Computed values

Compound	Space group	Theory	Bulk resistivity times mean free path along the axis where the product is largest [×10⁻¹⁶ Ω m²]
Y₅Ge₃C	P6₃/mcm	r2SCAN	72.9
Au₅AgCu₆	Cmmm	r2SCAN	9.97